Compound & Symmetry & System & Method & Remark & Lowest Γ-point phonon frequency excluding acoustic modes (imaginary reported as negative) [cm⁻¹] \\
\hline
Al$_5$Te$_6$ & C2/m & - & r2SCAN meta-GGA & - & 68.79 \\
Ta$_2$GeSeTe & P3m1 & - & rev-vdW-DF2 & - & 83.21 \\
ZrRuFePb & F-43m & - & vdW-DF-C09 & - & 168.9 \\
LiAuAl$_2$Se$_4$ & I-42m & - & r2SCAN meta-GGA & - & 11.79 \\
C$_{14}$H$_{20}$AgF$_{12}$N$_2$O$_2$ & P2/c & - & rVV10 & - & 27.43 \\
HfZrIrCo & F-43m & - & GGA-PBEsol & not the ground state & 104.3 \\
NbCu$_6$Al$_5$ & Cmmm & - & GGA-PBEsol & doubtful: it relaxed to a cell whose proportions differ from the given one's by over 8% & 40.33 \\
UAuP$_2$ & I4/mmm & - & PET-OMat-S (machine-learned potential) & - & 14.30 \\
Fe$_3$Co$_2$Al$_3$ & R3m & - & MACE-MPA-0 (machine-learned potential) & - & 153.2 \\
HgCdSTe & R3m & -1% (0001) biaxial strain & r2SCAN meta-GGA & - & 20.98 \\
CaPt$_3$Si$_2$ & P6/mmm & - & SevenNet-l3i5 (machine-learned potential) & - & -42.41 \\
Zn$_2$AsN$_3$ & Cmc2$_1$ & - & MACE-MPA-0 (machine-learned potential) & - & 110.0 \\